Calculations on NbPTe3Se (P1, triclinic) with r2SCAN+rVV10 yield a density ρ of 5.67 g/cm³, an E_hull (compound itself excluded from the hull) of 82 meV per atom, a cohesive energy (E_coh) of 3.79 eV atom⁻¹ and a D(E_F) of 0.29 per eV per atom.
With r2SCAN+rVV10, we obtain for Cr2PtRb2Se4 (Fmmm, orthorhombic) a density ρ of 5.44 g/cm³, an E_hull (compound itself excluded from the hull) of 97 meV per atom and a cohesive energy (E_coh) of 3.80 eV atom⁻¹.
Calculations on Ti3ScN5 (Cmcm, orthorhombic) with r2SCAN yield a density ρ of 4.70 g/cm³, a cohesive energy (E_coh) of 6.45 eV atom⁻¹ and a D(E_F) of 0.015 per eV per atom.
Calculations on FeHfSi3 (Cmmm, orthorhombic) with r2SCAN yield a density ρ of 7.14 g/cm³, an E_hull (compound itself excluded from the hull) of 140 meV per atom, a cohesive energy (E_coh) of 5.38 eV atom⁻¹ and a D(E_F) of 0.47 per eV per atom.